optB88-vdW//rev-vdW-DF2 predicts that adsorbed CH₃NC(CH₂)O on Ru(101̄1) (remark: the same calculation in rev-vdW-DF2 missed its lab check) has a formation energy with CH₄(g), H₂O(g), NH₃(g) and H₂(g) as reference species of 1.83 eV.